According to HSE06 ΔSCF on r2SCAN+rVV10 geometries, a Ti atom (in Cl3Ti; bonded to 3 Cl, and to O of the surface) of the adsorbed product of the step O-H* + TiCl4 → O-TiCl3* + HCl on Ge(100)-(2×1) with every dimer capped by one OH and one H, the OH groups aligned on one side of the row (adsorbed at an areal density of 0.78/nm²) (remark: its lab check passed, but had no case like this; its calibration, in a metal, may not carry over; the product may have lower forms; less sure, as electrons probably drifted into a level that the hole pulls down; less sure for a transition metal in a compound) has an EB(Ti 2p3/2) (adsorbate-free surface E_vac = 0, calibrated to one experimental line) of 461.90 eV.
At the r2SCAN ΔSCF on r2SCAN+rVV10 geometries level, a surface Ti atom (bonded to 5 N, and to C of the adsorbate; 0.1 Å above the adsorbate-free surface's top heavy atom; one of 2 alike) beside the adsorbed product of the step InMe2* → InMe* + Me* (earlier: InMe3 dissociates at its bond to Me) on clean TiN(100) (adsorbed at an areal density of 0.86/nm²) (remark: its lab check passed, but had no case like this; the program warned about the relaxation's electronic state; its calibration, in a metal, may not carry over; the product may have lower forms) shows a BE(Ti 2p3/2) relative to the Fermi edge with single-line experimental calibration of 455.17 eV.
According to PBEsol ΔSCF on r2SCAN+rVV10 geometries, a surface Ti atom (bonded to 5 O, and to C of the adsorbate; 0.7 Å below the adsorbate-free surface's top heavy atom; one of 2 alike) beside intact adsorbed MgCp2 on clean (101)-oriented anatase-type TiO2 surface (adsorbed at an areal density of 0.86/nm²) (remark: its lab check passed, but had no case like this; partly dissociated, with a bond stretched by over 18%; its calibration, in a metal, may not carry over; less sure, as electrons probably drifted into a level that the hole pulls down; less sure for a transition metal in a compound) has an EB(Ti 2p3/2) (adsorbate-free surface E_vac = 0, calibrated to one experimental line) of 462.64 eV.
According to LAK ΔSCF on r2SCAN geometries, a Ti atom (bonded to 5 N at 2.05 to 2.13 Å and 1 O at 2.14 Å; bonded to the added O; 2.1 Å into the electrode from the electrode's outer plane) at interstitial O (2.3 Å into the electrode from the electrode's outer plane) in a stack of TiN(001)/monoclinic HfO2(010)/TiN(001) capacitor (remark: atoms' shifts narrowly missed their lab check; one small model of the interface; the stack has a lower, rebuilt form; includes a wider rearrangement of the stack; atoms move off their sites) has a Ti 2p3/2 XPS peak position in binding energy (EF = 0, calibrated to one measured peak) of 454.86 eV and a Ti 2p CLS vs. the average BE in the defect-free electrode interior of -0.11 eV.
According to HSE06 ΔSCF on r2SCAN+rVV10 geometries, a Ti atom (bonded to 4 Br, and to O of the surface) of intact adsorbed TiBr4 on Si(100)-(2×1) with every dimer capped by one OH and one H, the OH groups aligned on one side of the row (adsorbed at an areal density of 0.85/nm²) (remark: its lab check passed, but had no case like this; the surface is metastable, as it has a lower form; its calibration, in a metal, may not carry over; less sure, as electrons probably drifted into a level that the hole pulls down; less sure for a transition metal in a compound) has an EB(Ti 2p3/2) (adsorbate-free surface E_vac = 0, calibrated to one experimental line) of 461.52 eV.
At the r2SCAN ΔSCF on r2SCAN+rVV10 geometries level, a surface Ti atom (bonded to 8 Si, and to Cl of the adsorbate; level with the adsorbate-free surface's top heavy atom; one of 3 alike) beside reacted SiMeCl3 (split into CH3Cl2Si (on Si and Ti) and Cl (on Ti)) on bare, unpassivated (001) surface of the C54 polymorph of TiSi2 (adsorbed at an areal density of 0.64/nm²) (remark: its lab check passed, but had no case like this; the thin slab distorts; the surface is metastable, as it has a lower form; its calibration, in a metal, may not carry over; other products may be lower) shows a BE(Ti 2p3/2) relative to the Fermi edge with single-line experimental calibration of 453.94 eV.
According to RPBE ΔSCF on r2SCAN+rVV10 geometries, a surface Ti atom (bonded to 9 Ti, and to O of the adsorbate; 0.1 Å above the adsorbate-free surface's top heavy atom; one of 2 alike) beside reacted MeOH (split into CH3O (on Ti) and H (on Ti)) on clean Ti(0001) surface (adsorbed at an areal density of 0.84/nm²) (remark: its lab check passed, but had no case like this; other products may be lower) has a BE(Ti 2p3/2) relative to the Fermi edge with single-line experimental calibration of 453.80 eV and a Ti 2p3/2 core-level shift with respect to the substrate line of 0.06 eV.
According to PBEsol ΔSCF on r2SCAN geometries, a Ti atom (bonded to 2 O at 1.92 to 2.06 Å, 4 N at 2.01 to 2.64 Å and 1 C at 2.08 Å; bonded to the added C; 0.4 Å outside the electrode's outer plane) at C on N's site (in the electrode's outer plane) in a stack of m-phase ZrO2(010) film between TiN(001) contacts with 5.5 added oxygen atoms per square nanometer (remark: atoms' shifts narrowly missed their lab check; one small model of the interface) has a Ti 2p3/2 XPS peak position in binding energy (EF = 0, calibrated to one measured peak) of 456.50 eV, a Ti 2p CLS vs. the average BE in the defect-free electrode interior of 1.02 eV, an initial-state contribution to the Ti 2p core-level shift relative to the mean line position inside the electrode without the defect of 0.70 eV and a core-hole relaxation part of the Ti 2p chemical shift with respect to the average line inside the electrode in the pristine structure of 0.32 eV.
At the PBEsol ΔSCF on r2SCAN geometries level, a Ti atom (bonded to 1 H at 1.97 Å, 1 C at 2.16 Å, 1 O at 2.29 Å and 3 Al at 2.64 to 3.20 Å; bonded to the added H; in the electrode's outer plane) at interstitial H (0.9 Å outside the electrode's outer plane) in a stack of a-HfO2 between two Ti3AlC(001) contacts (remark: atoms' shifts narrowly missed their lab check; one small model of the interface; the stack's own moments are left out) shows a Ti 2p3/2 XPS peak position in binding energy (EF = 0, calibrated to one measured peak) of 454.79 eV, a Ti 2p CLS vs. the average BE in the defect-free electrode interior of 0.17 eV, an initial-state contribution to the Ti 2p core-level shift relative to the mean line position inside the electrode without the defect of 0.29 eV and a core-hole relaxation part of the Ti 2p chemical shift with respect to the average line inside the electrode in the pristine structure of -0.12 eV.
According to r2SCAN ΔSCF, a Ti atom (bonded to 5 N at 2.02 to 2.14 Å and 1 H at 2.08 Å; bonded to the added H; in the electrode's outer plane) at H on O's site (2.0 Å into the amorphous SiO2 from the electrode's outer plane) in a stack of amorphous SiO2 sandwiched between TiN(001) electrodes with 1.7 additional O atoms/nm² (remark: atoms' shifts narrowly missed their lab check; one small model of the interface) has a Ti 2p3/2 XPS peak position in binding energy (EF = 0, calibrated to one measured peak) of 455.23 eV and a Ti 2p CLS vs. the average BE in the defect-free electrode interior of 0.13 eV.
According to PBEsol ΔSCF on r2SCAN+rVV10 geometries, a Ti atom (bonded to 4 O, and to O of the surface) of intact adsorbed Ti(OMe)4 on hydroxyl-terminated α-Al2O3(0001) at a bridging OH coverage of 15.3 nm⁻² (adsorbed at an areal density of 0.73/nm²) (remark: its lab check passed, but had no case like this; its calibration, in a metal, may not carry over; less sure, as electrons probably drifted into a level that the hole pulls down; less sure for a transition metal in a compound) has an EB(Ti 2p3/2) (adsorbate-free surface E_vac = 0, calibrated to one experimental line) of 461.69 eV.
According to RPBE ΔSCF on r2SCAN+rVV10 geometries, a Ti atom (bonded to 4 F, and to Mo of the surface) of intact adsorbed TiF4 on clean Mo(110) surface (adsorbed at an areal density of 0.89/nm²) (remark: its lab check passed, but had no case like this; its calibration, in a metal, may not carry over; less sure for a transition metal in a compound) has a BE(Ti 2p3/2) relative to the Fermi edge with single-line experimental calibration of 455.39 eV.